Simulation summary

Task: estimate the r2SCAN result for TiSi3C4 (Amm2, orthorhombic) (under biaxial strain of -2% in the (001) plane).
Answer: cell parameter a 3.070 angstrom, lattice parameter b 6.189 angstrom, cell parameter along the c axis 9.068 angstrom, mass per unit volume 3.473 g/cm³, mean NN distance 1.888 angstrom and smallest first-neighbour distance of carbon 1.856 angstrom

Q: What does B1WC give for cubic YOF (F-43m) (remark: without LO-TO splitting)?
A: The highest optical phonon frequency at Γ is 441 1/cm.

Task: estimate the HSE06 result for MgZnSi (P-62m, hexagonal).
Answer: atomic volume 16.9 Å³/atom

Q: What does PET-OMat-S (machine-learned potential) give for SrMnIrP2 (I-4m2, tetragonal)?
A: The VRH shear modulus G is 40.06 GPa, the E_VRH is 103.2 GPa, the second-order elastic constant C11 is 178.7 GPa, the second-order elastic constant C12 is 80.22 GPa, the second-order elastic constant C13 is 51.85 GPa and the second-order elastic constant C33 is 80.05 GPa.

Task: estimate the LDA result for TaRhAu2 (P4/mmm, tetragonal).
Answer: DOS near EF (about ±0.2 eV) 1.212 states/eV per atom and Fermi velocity averaged over the Fermi surface 2.563 10⁵ m/s

Task: estimate the PBEsol+D3(BJ) result for ordered AuBr1.5Cl0.5 (Pm, monoclinic).
Answer: calculated E_gap 0.00 eV

Task: estimate the r2SCAN+D3(BJ) result for Ca2LaN2 (R-3m, rhombohedral).
Answer: cell parameter a 3.658 angstrom, cell parameter along the c axis 28.30 angstrom, mass per unit volume 3.754 g/cm³ and mean NN distance 2.478 angstrom

Task: estimate the HSE06 result for Pb3SnO (Pm-3m, cubic).
Answer: calculated E_gap 0.00 eV

Q: What does r2SCAN+D3(BJ)-ATM give for ordered Sr0.25Ca0.75Te (Cmmm, orthorhombic)?
A: The atomic volume is 33.2 Å³/atom.

Q: What does PET-OMat-S (machine-learned potential) give for RbCrTe2 (R3m, rhombohedral)?
A: The Γ-point frequency of the computational cell's topmost phonon branch is 216.9 1/cm.

Task: estimate the PBEsol result for PbTa2O6 (C2/m).
Answer: static εr 25.8
Experiment gives PbTa2O6 (orthorhombic) a static permittivity of 300 (ceramic, 298 K, small-signal, approximate).

Q: What does r2SCAN give for Ba2IrCu (R3m, rhombohedral) (at 1 GPa)?
A: The DOS near EF (about ±0.2 eV) is 0.448 states/eV per atom and the Fermi velocity averaged over the Fermi surface is 2.852 10⁵ m/s.

Task: estimate the r2SCAN result for Fe2Co3Ge (P-3m1, trigonal).
Answer: heat of formation -0.22 eV/atom

Task: estimate the optB88-vdW result for LaPt5P (P4/mmm).
Answer: DOS near EF (about ±0.2 eV) 0.380 states/eV per atom

Task: estimate the HSE06 result for HfOSe (P4/nmm, tetragonal) (constrained to the HfOS lattice).
Answer: calculated Eg^dir 1.170 eV

Task: estimate the HSE06 result for LuInOSe2 (P4/nmm, tetragonal).
Answer: calculated E_gap 1.43 eV